Calculated properties

| Compound | System | Theory | Remark | Electron affinity (EA) [eV] |
|---|---|---|---|---|
| MoTe2 | sheet | HSE06@PBE | doubtful: the step to a band edge, which was taken from another method's bands, may not hold here | 3.29 |
| In₄Te₂SeS | two-dimensional crystal, ε_xx = +1.5%, other strain components zero, x ∥ shortest lattice vector | DFT-PBE | doubtful | 4.36 |
| NiFI | two-dimensional crystal | PBE+U | doubtful | 3.46 |
| tungsten telluride | two-dimensional crystal | DFT-PBE | - | 3.62 |
| PtAsF | two-dimensional crystal | DFT-PBE | doubtful | 4.12 |
| WMoS4 | sheet | HSEsol | - | 3.86 |
| ZrPtS2Se2 | sheet, -0.75% biaxial strain in its plane | DFT-PBEsol | doubtful | 4.74 |
| GaAsSe2Te | sheet | DFT-HSE06 | doubtful | 5.15 |
| WMoSeS2Te | sheet, +1.6% uniaxial strain along a shortest lattice vector | DFT-PBE | doubtful | 4.39 |
| thallous oxide | two-dimensional crystal | DFT-PBE | - | 3.67 |
| BiSb₃Te₆ | two-dimensional crystal | PW91 | - | 4.30 |
| antimony tritelluride | two-dimensional crystal | DFT-PBEsol | - | 4.29 |